DFT (PBEsol) run on hexagonal Ca6FeN5 (space group P63/mcm), neutral iron-on-calcium antisite defect, 24-atom cell, μ_i = μ_i(pure element) finished: formation energy = 2.48 eV
DFT (PBEsol) run on Hf6C5 (space group R-3m), neutral C vacancy (3-fold site), 33-atom cell, C-rich finished: formation energy = 2.53 eV
PET-OMat-S (machine-learned potential) run on rhombohedral Ag6Cu (space group R-3), neutral copper-on-silver antisite defect, 28-atom supercell, Cu-rich conditions finished: formation energy = 0.34 eV
r2SCAN+D3(BJ) run on Ga2NAs (space group Pm), neutral As-on-N antisite (site 2 of 3), 24-atom cell, from the pure elements finished: formation energy = -0.54 eV
PET-MAD-S 1.6 (machine-learned potential) run on cubic Ti3In (space group Pm-3n), neutral titanium vacancy, 32-atom supercell, In-rich conditions finished: formation energy = 1.75 eV
N12 run on orthorhombic Cs3ReO5 (space group Cmcm), neutral oxygen vacancy (site 1 of 3), 36-atom cell, μ_i = μ_i(pure element) (remark: doubtful: it includes the strain energy of another functional's geometry) finished: formation energy = 3.17 eV
DFT (PBEsol) run on tetragonal MgPd4Zn2Ga (space group P4/mmm), neutral gallium-on-zinc antisite defect (next to 4 Mg and 8 Pd), 32-atom cell, μ_i = μ_i(pure element) finished: formation energy = -0.14 eV
MACE-MPA-0 (machine-learned potential) run on Ca2CoCuN2 (space group Pmmm), neutral Co vacancy, 24-atom cell, from the pure elements finished: formation energy = 1.18 eV
MS1 run on tetragonal CaYPd5Si2 (space group P4/mmm), neutral palladium self-interstitial, 36-atom cell, μ_i = μ_i(pure element) (remark: doubtful: it includes the strain energy of another functional's geometry) finished: formation energy = 1.81 eV
hybrid DFT (HSE06) run on orthorhombic FeTi2O5 (space group Cmcm), neutral oxygen vacancy (next to 2 Fe and 2 Ti), 48-atom cell, μ_i = μ_i(pure element) (remark: doubtful: it includes the strain energy of another functional's geometry) finished: formation energy = 5.92 eV
WC run on orthorhombic BaCa2Au2 (space group Cmc21), neutral calcium vacancy (4-fold site), 30-atom cell, μ_i = μ_i(pure element) (remark: doubtful: it includes the strain energy of another functional's geometry) finished: formation energy = 1.88 eV
DFT (r2SCAN) run on cubic VIrCoGa (space group F-43m), neutral gallium vacancy, 32-atom cell, μ_i = μ_i(pure element) finished: formation energy = 2.83 eV
DFT-LDA run on InSb4Te7 (space group P-3m1), neutral Te vacancy (site 4 of 4), 36-atom cell, from the pure elements (remark: doubtful: it includes the strain energy of another functional's geometry) finished: formation energy = 1.68 eV
DFT (r2SCAN) run on orthorhombic CaPbTi2O6 (space group Amm2), neutral oxygen vacancy (site 1 of 4), 30-atom cell, μ_i = μ_i(pure element) finished: formation energy = 6.04 eV
DFT (PBEsol) run on orthorhombic Cs2Ga3 (space group Fmmm), neutral gallium vacancy (4-fold site), 30-atom supercell, Cs-rich conditions finished: formation energy = 0.93 eV
r2SCAN+D3(BJ) run on Sr2B2S5 (space group P1), neutral S interstitial, 36-atom cell, from the pure elements finished: formation energy = -0.07 eV
r2SCAN-L run on rhombohedral CdZn3Se2Te2 (space group R3m), neutral selenium vacancy (next to 4 Zn), 32-atom cell, μ_i = μ_i(pure element) (remark: doubtful: it includes the strain energy of another functional's geometry) finished: formation energy = 3.32 eV
DFT-LDA run on cubic TaNi5 (space group F-43m), neutral nickel vacancy (16-fold site), 24-atom supercell, Ni-rich conditions (remark: doubtful: it includes the strain energy of another functional's geometry) finished: formation energy = 2.17 eV
DFT (PBEsol) run on trigonal Mg2CdZn5O8 (space group P3m1), neutral zinc vacancy (site 2 of 5), 64-atom cell, μ_i = μ_i(pure element) finished: formation energy = 5.70 eV
DFT (PBEsol) run on CsTe2O6 (space group Fd-3m), neutral Te vacancy, 36-atom cell, from the pure elements finished: formation energy = 8.32 eV
DFT (r2SCAN) run on cubic Mg2NiAg (space group Fm-3m), neutral nickel vacancy, 32-atom cell, μ_i = μ_i(pure element) finished: formation energy = 0.08 eV
DFT (r2SCAN) run on monoclinic Hf3Co2Ni4Si6 (space group C2/m), neutral silicon-on-cobalt antisite defect, 45-atom cell, μ_i = μ_i(pure element) finished: formation energy = 1.64 eV
DFT (r2SCAN) run on trigonal Li2UN2 (space group P-3m1), neutral uranium vacancy, 30-atom cell, μ_i = μ_i(pure element) finished: formation energy = 1.37 eV
r2SCAN+D3(BJ)-ATM run on tetragonal CuIn5S4Se4 (space group P-42m), neutral indium vacancy (next to 2 S and 2 Se), 28-atom cell, μ_i = μ_i(pure element) (remark: doubtful: it includes the strain energy of another functional's geometry) finished: formation energy = 4.10 eV